Computed values

| Compound | Space group | Functional | Formation energy [eV per atom] |
|---|---|---|---|
| CuGe2Ti | P4/nmm, no. 129 | DFT (PBEsol) | -0.42 |
| Mg2Pt2BiSb | P21/m | r2SCAN meta-GGA | -0.49 |